Calculated properties

DFT (r2SCAN) predicts that a neutral Zn vacancy (site 2 of 2) in monoclinic Rb2Zn3O4 [C2/c] (36 atoms/cell) has an average outward relaxation of the first-neighbor shell around the defect of 0.281 Å and a maximum host-atom displacement of 0.371 Å.
hybrid DFT (HSE06) gives Ni substituting for Pt in Y2PtSi3 [P6/mmm] (1 in 4) a D(E) averaged from about 0.4 eV below to about 0.4 eV above EF of 0.284 states/eV per atom.
DFT (PBEsol) predicts that orthorhombic CoNiB(010) surface [Fdd2] (thickness t = 4.6 Å) has a mean nearest-neighbor separation of 1.916 Å, a distance between the top and bottom atomic planes of the slab of 3.437 Å and a minimum interatomic distance of 1.896 Å.
hybrid DFT (HSE06) predicts that Fe replacing Ru in Ruddlesden–Popper Sr3Ru2O7 [Ccce] (substitution level 1/8) has a total spin moment per cell of 20 Bohr magnetons and a highest spin magnetic moment among all atomic sites of 4.092 Bohr magnetons.
DFT (r2SCAN) gives the (110) surface of CaZr4Zn5 [P4/mmm] (7.1 Å film) a computed band gap of 0.00 eV.
DFT (r2SCAN) gives neutral Ta on the Co site in cubic TiTaFeCo [F-43m] (32 atoms/cell) an average outward relaxation of the first-neighbor shell around the defect of 0.048 Å and a maximum host-atom displacement of 0.055 Å.
LDA+U predicts that Ba3HfFe2O9 [P-3m1] has a highest spin magnetic moment among all atomic sites of 3.685 Bohr magnetons.
hybrid DFT (HSE06) predicts that vanadium replacing Nb in A15 Nb3Si [Pm-3n] (substitution level 1/24) has an energy of substitution of 0.12 eV.
DFT (LDA) gives a neutral Pd vacancy in V6PdAl [Pm-3] (32-atom cell) a D(E) averaged from about 0.4 eV below to about 0.4 eV above EF of 1.389 states/eV per atom.
DFT (r2SCAN) gives S replacing C (next to 4 Si) in trigonal GeSi5C2 [P3m1] (substitution level 1/8) (remark: doubtful: the cell, or its vacuum, may be too small for this result) a D(E) averaged from about 0.4 eV below to about 0.4 eV above EF of 0.115 states/eV per atom.
DFT (PBEsol) predicts that Bi substituting for Se in CsPSSe2 [Immm] (1 in 16) has a total spin moment per cell of 1 Bohr magnetons and a highest spin magnetic moment among all atomic sites of 0.235 Bohr magnetons.
PET-MAD-S 1.6 (machine-learned potential) predicts that trigonal MgCd3STe3 [P3m1] has an enthalpy of formation of -0.77 eV per atom.
When bulk Rb2Te (phase not stated) is measured, the band gap is 3.3 eV. WC predicts that anti-PbCl2-type Rb2Te(010) surface (thickness t = 11.0 Å) has a computed band gap of 1.74 eV.
DFT (PBEsol) gives Ba3ScIr2O9 [P-3m1] a D(E) averaged from about 0.4 eV below to about 0.4 eV above EF of 0.452 states/eV per atom, a near-EF spin polarization of -20.07 % and a highest spin magnetic moment among all atomic sites of 0.816 Bohr magnetons.
PET-MAD-S 1.6 (machine-learned potential) predicts that trigonal In2CuAu3Sn3 [P3m1] (remark: without LO-TO splitting) has a highest Γ-point phonon frequency of 170 cm^-1.
PET-OMat-S (machine-learned potential) gives tetragonal TiIr8 [I4/mmm] an elastic constant C44 of 223.6 GPa, a polycrystalline Poisson's ratio ν (Hill average) of 0.257, an isotropic aggregate VP of 5.199 km/s, a polycrystalline shear wave velocity of 2.975 km/s and a Debye temperature from elastic wave velocities of 402.7 K.
DFT (r2SCAN) gives tetragonal Ir5Pt(101) surface [P4/mmm] (thickness t = 10.6 Å) a D(E) averaged from about 0.2 eV below to about 0.2 eV above EF of 1.047 states/eV per atom.
HISS gives cubic CuZnBi(110) surface [F-43m] (thickness t = 8.7 Å) a D(E) averaged from about 0.2 eV below to about 0.2 eV above EF of 0.096 states/eV per atom.
DFT (PBEsol) gives a (10-11) slab of ZrB2 (t ≈ 13 Å, outermost Zr atoms replaced with Ta) a workfunction of 4.61 eV.
hybrid DFT (HSE06) gives RbK3Na2Li2Te4 [Fmm2] a volumetric mass density of 3.195 g cm⁻³, a mean nearest-neighbor separation of 3.207 Å, a unit-cell parameter a of 9.983 Å, a b of 9.989 Å, a lattice parameter c of 16.12 Å and an average distance from K to its 9 nearest neighbors of 3.683 Å.
hybrid DFT (HSE06) gives a neutral F vacancy (site 2 of 3) in triclinic MgAuF5 [P-1] (28-atom simulation cell, with respect to the elemental phases) (remark: doubtful: it includes the strain energy of another functional's geometry) an energy of formation of 2.81 eV.
DFT (PBEsol) predicts that tetragonal HfMnAu4 [P4/mmm] has a D(E) averaged from about 0.4 eV below to about 0.4 eV above EF of 0.419 states/eV per atom, a near-EF spin polarization of 18.06 % and a highest spin magnetic moment among all atomic sites of 3.981 Bohr magnetons.
DFT (r2SCAN) predicts that a neutral Fe-on-C antisite in YScFe2CGe2 [Cm] (28-atom cell) has a D(E) averaged from about 0.4 eV below to about 0.4 eV above EF of 0.548 states/eV per atom.
B1WC predicts that trigonal HgZnSTe [P3m1] has a computed max. energy gap near EF of 0.469 eV and a computed gap between the highest occupied and lowest unoccupied levels of 0.469 eV.